First-principles data

Calculations on LaY3Ag4O4 (I4mm, no. 107) (under biaxial strain of +2% in the (100) plane) with MACE-MPA-0 (machine-learned potential) yield a strain energy Es of 6.934 meV atom⁻¹ and a mean in-plane stress σ∥ (positive = tensile) of 2.762 GPa.

Calculations on Pb3Sn2CdTe6 (C2/m, no. 12) with MACE-MPA-0 (machine-learned potential) (remark: without LO-TO splitting) yield a maximum zone-center phonon frequency (no LO-TO splitting) of 107 1/cm.

Calculations on zinc-blende BeO with TPSS (remark: doubtful: it includes the strain energy of another functional's geometry) yield an energy difference ΔE with respect to the P42/mnm phase of -11.95 meV atom⁻¹.

With BEEF-vdW, we obtain for BaCd2Al (Cmcm, no. 63) (keeping the BaZn2Al lattice) a DOS within ~0.2 eV of EF of 0.499 states/eV per atom.

With DFT-PBEsol, we obtain for L10 NiFe (applied [001]–[100] shear of +1.12%) a DOS within ~0.2 eV of EF of 0.645 states/eV per atom, a mean magnitude of the group velocity on the Fermi surface of 4.531 10⁵ m/s, a degree of spin polarisation around EF of -31.05 %, a largest single-site spin moment (m_max) of 2.533 μ_B, a strain energy Es of 0.621 meV atom⁻¹ and a shear stress of 1.642 GPa. When unstrained Fe0.5Ni0.5 (alloy, Fm-3m) is measured, the ordered moment is 2.54 μB (single crystal, for Fe, 300 K, disordered, neutron scattering).

Calculations on Ni3PdPt4Sn4 (Cm, no. 8) with DFT-PBEsol yield a DOS within ~0.4 eV of EF of 0.469 states/eV per atom.

With DFT-HSE06, we obtain for Y4Po3Te (Pm-3m, no. 221) a DOS within ~0.2 eV of EF of 0.684 states/eV per atom.

Calculations on Ba2SnTe5 (Cm) with PET-MAD-S 1.6 (machine-learned potential) yield a bulk elastic modulus of 23 GPa.